Simulation summary

formula, symmetry, system, theory, remark, result
B2 IrAl, Pm-3m, -, DFT (PBEsol), doubtful, DOS near EF (about ±0.4 eV) 0.244 states/eV per atom
Hf2ZrTiSi8, Pm, "neutral Ti-on-Hf antisite (site 2 of 2), 24-atom cell", DFT (PBEsol), -, DOS near EF (about ±0.4 eV) 0.256 states/eV per atom
MgZnSe₂, P4/mmm, "Cl replacing Se (next to 4 Mg and 2 Zn), substituted fraction x = 1/16", DFT (PBE), -, DOS near EF (about ±0.4 eV) 0.053 states/eV per atom
Li₉Al₄, P1̄, -, DFT (PBEsol), -, DOS near EF (about ±0.4 eV) 0.262 states/eV per atom
TiV₇Al₄C₄, Pm, -, SCAN, -, DOS near EF (about ±0.4 eV) 0.502 states/eV per atom
TiTaAlC, P3̄m1, -, DFT (PBEsol), -, DOS near EF (about ±0.4 eV) 0.314 states/eV per atom
Mn₂RuPtP₂, Pmn2₁, "Co replacing Mn (3-fold site), x_Co = 25%", r2SCAN meta-GGA, -, DOS near EF (about ±0.4 eV) 0.344 states/eV per atom; spin polarization near the Fermi level -16.98 %; total magnetic moment per cell 10.78 μ_B; maximum atom-resolved spin moment 3.393 μ_B
In₃AsSb₂, P3m1, "neutral Sb on the As site, 24 atoms/cell", DFT (PBEsol), doubtful, DOS near EF (about ±0.4 eV) 0.052 states/eV per atom
Ag3HgLi12, Pm-3m, -, PW91, -, DOS near EF (about ±0.4 eV) 0.373 states/eV per atom
Nb₂CAs MAX phase, -, "N replacing C, x_N = 12.5%", SCAN, -, DOS near EF (about ±0.4 eV) 0.351 states/eV per atom
HfTaSe₄, P3̄m1, "neutral Ta vacancy, 24 atoms/cell", rev-vdW-DF2, -, DOS near EF (about ±0.4 eV) 0.363 states/eV per atom
B20 PtGa, -, "Si replacing Ga, substituted fraction x = 1/16", r2SCAN meta-GGA, -, DOS near EF (about ±0.4 eV) 0.159 states/eV per atom
ThNi, Pnma, "Cu replacing Ni (site 2 of 2), substituted fraction x = 1/16", r2SCAN meta-GGA, -, DOS near EF (about ±0.4 eV) 0.867 states/eV per atom
LuRu₂Si₂, I4/mmm, "In replacing Si, substituted fraction x = 1/10", DFT (PBE), -, DOS near EF (about ±0.4 eV) 0.508 states/eV per atom
Fe₂Co₃NiO₈, R3̄m, -, RPBE, doubtful, DOS near EF (about ±0.4 eV) 0.376 states/eV per atom; spin polarization near the Fermi level -77.72 %; maximum atom-resolved spin moment 3.496 μ_B
PtAs2, P-3m1, "neutral As-on-Pt antisite, 27-atom cell", PBE+D3(BJ), -, DOS near EF (about ±0.4 eV) 0.447 states/eV per atom
Si₄GeC₃, P4̄3m, "B replacing Ge, substituted fraction x = 1/4", DFT-LDA, doubtful, DOS near EF (about ±0.4 eV) 0.172 states/eV per atom
Mo₃VS₇Se, Cm, "neutral S vacancy (site 4 of 7), 24 atoms/cell", r2SCAN+rVV10, -, DOS near EF (about ±0.4 eV) 0.310 states/eV per atom
MoAlB MAB phase, -, "neutral Mo vacancy, 30 atoms/cell", AM05, -, DOS near EF (about ±0.4 eV) 0.312 states/eV per atom
potassium metal, Im3̄m, -, r2SCAN+D3(BJ), -, DOS near EF (about ±0.4 eV) 0.712 states/eV per atom
Hf₃CN₂, P3̄m1, "neutral Hf vacancy (next to 6 N), 24 atoms/cell", r2SCAN meta-GGA, -, DOS near EF (about ±0.4 eV) 0.159 states/eV per atom
SrAuSi₃, I4mm, "neutral Si on the Au site, 25 atoms/cell", RPBE, -, DOS near EF (about ±0.4 eV) 0.251 states/eV per atom
La2Mg5Cd3, C222, -, r2SCAN+D3(BJ), -, DOS near EF (about ±0.4 eV) 0.692 states/eV per atom
CdB4Sn, Pmmm, "neutral Sn-on-Cd antisite, 24-atom cell", r2SCAN meta-GGA, -, DOS near EF (about ±0.4 eV) 0.259 states/eV per atom
Sc₃PbC, P4/mmm, with -1.5% equibiaxial strain parallel to (001) in the ordered crystal's frame, DFT (PBE), -, DOS near EF (about ±0.4 eV) 0.466 states/eV per atom
Si₆C₅Ge, Cm, "S replacing C (site 3 of 5), substituted fraction x = 1/15", GFN1-xTB (tight binding), -, DOS near EF (about ±0.4 eV) 0.108 states/eV per atom
FeCo₂NiB₂, Cm, -, DFT (PBE), -, DOS near EF (about ±0.4 eV) 1.000 states/eV per atom; spin polarization near the Fermi level -43.57 %; maximum atom-resolved spin moment 1.931 μ_B
ZrTa₄C₅, R3̄m, -, rev-vdW-DF2, -, DOS near EF (about ±0.4 eV) 0.294 states/eV per atom
TiSnS₄, P2/m, "Hf replacing Ti, substituted fraction x = 1/4", optB88-vdW, -, DOS near EF (about ±0.4 eV) 0.167 states/eV per atom
hcp rhenium, P6₃/mmc, "substitutional Mo atom, substituted fraction x = 1/36", DFT (PBEsol), -, DOS near EF (about ±0.4 eV) 0.845 states/eV per atom
NbMoN₂, Pmm2, "C replacing N (next to 2 Mo and 4 Nb), x_C = 6.25%", DFT (PBE), -, DOS near EF (about ±0.4 eV) 0.354 states/eV per atom
Ta₂WMoS₈, Pmm2, -, PBE+D3(BJ), doubtful, DOS near EF (about ±0.4 eV) 0.412 states/eV per atom